We ran r²SCAN-D4//PBE0-D3(BJ) on the gas-phase reaction HfCpEt3 → HfCpHEt2 + C2H4 (remark: not checked against measurements) and found that its ΔH_rxn at 298 K is 117.6 kJ/mol.